Simulation summary

| compound | case | method | remark | activation energy from the adsorbed state [eV] | ΔE‡ relative to separated reactants [eV] | backward activation energy from the adsorbed product complex [eV] | overall ΔE‡ including the desorption step (greatest rise from any state to any that follows it) [eV] |
|---|---|---|---|---|---|---|---|
| (101) surface of α-cristobalite SiO₂ with 4.9 Q³ silanols per nm² | reaction O-H* + SiH2(NHtBu)2 → O-SiH(NHtBu)2* + H2 (first ligand exchange), 1.63 nm² supercell | r2SCAN+rVV10 | this method missed its lab check on barriers | 1.51 | 0.28 | 2.42 | 1.51 |